{"compound": "hydroxylated h-La2O3(0001) with 10.0 OH nm⁻²", "system": "surface O atom (bonded to 3 La, and to Al of the adsorbate; 0.3 Å below the adsorbate-free surface's top heavy atom) beside the adsorbed product of the step O-H* + AlCl3 → O-AlCl2* + HCl, coverage 0.83 per nm²", "method": "r2SCAN ΔSCF on r2SCAN+rVV10 geometries", "remark": "its lab check passed, but had no case like this; one of several forms of this termination; the surface is metastable, as it has a lower form; the substrate's O line converged slowly; the product may have lower forms", "initial-state part of the O 1s shift (relative to the substrate's own line) [eV]": 0.09}
{"compound": "α-cristobalite SiO2(101) surface with 4.9 single silanol groups per nm²", "system": "O atom (in C7H9O3Ru; bonded to 2 O) of the adsorbed product of the step O-Ru(EtCp)* + O3 → O-Ru(EtCpO3)* (earlier: Ru(EtCp)(dmpd) binds at O-H and loses dmpd as Hdmpd; dmpd = 2,4-dimethylpentadienyl), coverage 0.61 per nm²", "method": "r2SCAN ΔSCF on r2SCAN+rVV10 geometries", "remark": "not checked against measurements; the product may have lower forms", "initial-state part of the O 1s shift (relative to O bonded to 2 O in gaseous O3) [eV]": -4.74}
{"compound": "clean silicon (111) surface with its 2×2 adatom–rest-atom reconstruction", "system": "O atom (in C5H7O2; bonded to C, and to Si of the surface; one of 2 alike) of reacted acetylacetone (enol) (split into C5H7O2 (on Si) and H (on Si)), coverage 0.65 per nm²", "method": "r2SCAN ΔSCF on r2SCAN+rVV10 geometries", "remark": "not checked against measurements; the real surface's full reconstruction is left out; other products may be lower", "initial-state part of the O 1s shift (relative to O bonded to C in gaseous Hacac) [eV]": 2.68}
{"compound": "fluorinated monoclinic HfO2(-111), with 18.3 F per nm²", "system": "O atom (bonded to H and O) of intact adsorbed H2O2, coverage 0.76 per nm²", "method": "r2SCAN ΔSCF on r2SCAN+rVV10 geometries", "remark": "its lab check passed, but had no case like this; the surface is metastable, as it has a lower form; a bond of the surface opens", "initial-state part of the O 1s shift (relative to the substrate's own line) [eV]": 1.87}
{"compound": "monoclinic zirconium dioxide", "space_group": "P2_1/c", "system": "complex of a strontium dopant on a zirconium site and a chlorine dopant on an oxygen site, charge +3, on the O site with 3 Zr at 2.05 to 2.16 Å, atom: O with 1 Cl at 1.71 Å, 2 Zr at 2.17 to 2.39 Å and 1 Sr at 2.36 Å, 1.7 Å from the defect", "method": "r2SCAN ΔSCF", "remark": "such values missed their lab check", "initial-state part of the O 1s shift (relative to the same site in the perfect crystal) [eV]": 2.71}
{"compound": "anatase TiO2(001) hydroxylated to 4.7 terminal OH groups/nm²", "system": "O atom (in HO2; bonded to O, and to Ti of the surface; accepting an H bond from O) of the adsorbed product of the step OH* + H2O2 → OOH* + H2O, coverage 0.78 per nm²", "method": "r2SCAN ΔSCF on r2SCAN+rVV10 geometries", "remark": "not checked against measurements; the real surface's full reconstruction is left out; the product may have lower forms", "initial-state part of the O 1s shift (relative to O bonded to H and O in gaseous H2O2) [eV]": 0.43}
{"compound": "pristine Cu2O (111) facet", "system": "surface O atom (bonded to 2 Cu, and to C of the adsorbate; 0.1 Å above the adsorbate-free surface's top heavy atom) beside intact adsorbed Mo(CO)6, coverage 0.81 per nm²", "method": "r2SCAN ΔSCF on r2SCAN+rVV10 geometries", "remark": "its lab check passed, but had no case like this; another termination may be more stable; the surface is metastable, as it has a lower form; partly dissociated, with a bond stretched by over 18%; includes a rearrangement of the slab; a bond of the surface opens", "initial-state part of the O 1s shift (relative to the substrate's own line) [eV]": 0.49}
{"compound": "amorphous La2O3 on amorphous HfO2", "system": "O atom (bonded to 4 La at 2.25 to 3.14 Å; 6.3 Å from the defect's centre; 4.9 Å into the amorphous La2O3 from the other interface) at an O vacancy (charge +1; spin moment 1 μB; 3.5 Å into the amorphous La2O3 from the interface) in a stack", "method": "PBEsol ΔSCF on HSE06 geometries", "remark": "atoms' shifts narrowly missed their lab check; one small model of the interface", "initial-state part of the O 1s shift (relative to the same atom without the defect) [eV]": 0.07, "final-state (screening) part of the O 1s shift (relative to the same atom without the defect) [eV]": 0.00}